gas-phase reaction Al(CH3CH(CH3)O)(N(CH3)2)2 → Al(CH3CH(CH3)O)(N(CH3)2) + N(CH3)2 by ωB97M(2)//PBE0-D3(BJ) (remark: not checked against measurements) → molar reaction enthalpy at 298 K 383.1 kJ/mol
electron-attachment-induced cleavage of vapor-phase VBr<sub>3</sub> into neutral VBr<sub>2</sub> and the atomic bromine anion by ωB97M-V//ωB97X-D3(BJ) (remark: not checked against measurements) → thermochemical onset at 0 K -0.59 eV
one Ni atom on a substrate-free GaSe single layer with an isolated Se vacancy in the uppermost Se plane, adsorption site on approach from below by r2SCAN+rVV10 (remark: this method missed its lab check) → h above the central plane of the sheet -1.94 Å
amorphous InGaZnO<sub>4</sub>, Zn atom (bonded to 4 O; 3.76 Å from the defect) at an O vacancy holding two H (charge +2; as one H on metal and a hydroxyl; the missing O was bonded to 1 Ga and 3 Zn; nearest metals Zn at 1.8 Å, Zn at 1.9 Å, Zn at 2.7 Å, Ga at 3.1 Å and In at 3.4 Å) by DFT-r2SCAN (remark: not checked against measurements; a learned potential made the glass; without the cell's charged background, about 0.2 eV higher per unit of positive charge; with the core hole its sign may differ) → Zn 1s binding energy shift without final-state effects, relative to the Zn average in the defect-free film 0.51 eV, initial-state Zn 1s core-level shift (CLS) from the same atom's binding energy in the pristine structure 0.07 eV